1L MoSSe (Se side down)/PdTe2 was studied in r2SCAN+rVV10 with HSE06 band edges (remark: this method failed a lab check: a barrier's change between two contacts, against spectra), where its n-type Schottky barrier height equals 1.077 eV and its p-type Schottky barrier height equals 0.87 eV.